When CsNaRe2O8 (space group P-3m1) is calculated with DFT (r2SCAN), the computed band gap is 4.94 eV.
When monoclinic VC10O6N3H8 (space group C2) is calculated with r²SCAN+rVV10, the computed band gap is 3.18 eV.
When YTe2 (space group P4/nmm) is calculated with hybrid DFT (HSE06), the computed band gap is 0.00 eV.
We ran DFT (r2SCAN) on Zr4RhPd (space group P4/mcc) and found that its computed band gap is 0.00 eV.
We ran hybrid DFT (HSE06) on triclinic Ni2Mn3Sb(PO4)6 (space group P1) and found that its computed band gap is 2.64 eV.
We ran hybrid DFT (HSE06) on AgZr2TeO8 (space group C2/m) and found that its computed band gap is 2.09 eV.
When trigonal NaAgTiCl6 (space group P312) is calculated with hybrid DFT (HSE06), the computed band gap is 2.30 eV.
We ran hybrid DFT (HSE06) on Ba2Pu2O7 (space group Imma) and found that its computed band gap is 2.71 eV.
We ran hybrid DFT (HSE06) on monoclinic HgGe(PO4)2 (space group C2/m) and found that its computed band gap is 4.45 eV.
When hexagonal TiVNi6 (space group P-6m2) is calculated with DFT (r2SCAN), the computed band gap is 0.00 eV.
When monoclinic K2NdYS4 (space group P2/m) is calculated with hybrid DFT (HSE06) (remark: 4f levels left out), the computed band gap is 3.16 eV.
We ran GW (G₀W₀@r²SCAN) on rhombohedral La3YZr4O14 (space group R-3m) and found that its computed band gap is 5.73 eV.
We ran hybrid DFT (HSE06) on triclinic Cu2MnBr8 (space group P-1) and found that its computed band gap is 1.50 eV.
We ran hybrid DFT (HSE06) on TaOBrCl2 (space group C2/m) and found that its computed band gap is 3.75 eV.
We ran hybrid DFT (HSE06) on orthorhombic K2EuNb5O15 (space group Pbam) and found that its computed band gap is 2.55 eV.
We ran hybrid DFT (HSE06) on MgCdIn4S8 (space group R3m) and found that its computed band gap is 1.69 eV.
We ran DFT (r2SCAN) on hexagonal K3Nb3O6(BO3)2 (space group P-62m) and found that its computed band gap is 2.55 eV.
We ran hybrid DFT (HSE06) on monoclinic Y6N5F (space group C2/m) and found that its computed band gap is 0.00 eV.
We ran hybrid DFT (HSE06) on monoclinic KCoMnS3 (space group P2_1/m) and found that its computed band gap is 0.61 eV.
When monoclinic gallium antimonate (GaSbO4) (space group P2_1/c) is calculated with hybrid DFT (HSE06), the computed band gap is 3.10 eV.
When orthorhombic YMgO (space group Cmce) is calculated with hybrid DFT (HSE06), the computed band gap is 0.00 eV.
When C12H10N6 (space group P-1) is calculated with hybrid DFT (HSE06), the computed band gap is 2.82 eV.
We ran DFT (r2SCAN) on WNi6Rh2 (space group C2/m) and found that its computed band gap is 0.00 eV.
When triclinic C14H18N2O (space group P-1) is calculated with hybrid DFT (HSE06), the computed band gap is 3.70 eV.
We ran DFT (r2SCAN) on tetragonal YRh4Al8 (space group I4/mmm) and found that its computed band gap is 0.00 eV.
When tetragonal Cs2SrH4 (space group I4/mmm) is calculated with hybrid DFT (HSE06), the computed band gap is 3.84 eV.
When monoclinic BaBe2MnF8 (space group C2/m) is calculated with hybrid DFT (HSE06), the computed band gap is 5.84 eV.
When monoclinic Cs2K4Mg2O5 (space group C2/m) is calculated with hybrid DFT (HSE06), the computed band gap is 3.32 eV.
When monoclinic CoSb2Se4 (space group C2/m) is calculated with hybrid DFT (HSE06), the computed band gap is 1.27 eV.
We ran hybrid DFT (HSE06) on monoclinic NbP3O9 (space group Cc) and found that its computed band gap is 2.05 eV.
We ran hybrid DFT (HSE06) on monoclinic Cs2Na2P2Se6 (space group C2/m) and found that its computed band gap is 2.36 eV.
We ran hybrid DFT (HSE06) on cubic Ba2InIrO6 (space group Fm-3m) and found that its computed band gap is 1.26 eV.